Calculated properties

PBEsol run on SrHfZr2N4 in R3m, Mo substituting for Zr (site 2 of 2), 1 in 8 (remark: doubtful) finished: substitutional energy = 3.0 eV